DFT results

compound  space group  theory  remark  ΔEf [eV atom⁻¹]
Ga2NAs  #156  DFT-r2SCAN  -  -0.18
Ca2F3Cl  R3m  WC  doubtful: it includes the strain energy of another functional's geometry  -3.70